Simulation summary

Calculations on Ta2V3Nb [R-3m, no. 166] with OFR2 yield a volume of 16 Å³ per atom.
With vdW-DF-cx, we obtain for GeSiC [Imm2, no. 44] a volume of 14 Å³ per atom.
Calculations on AgIn4AlSe8 [P-42m] with DFT-PBEsol yield a volume of 27 Å³ per atom.
With B3LYP, we obtain for NaGaGeSeS3 [P1] a volume of 27 Å³ per atom.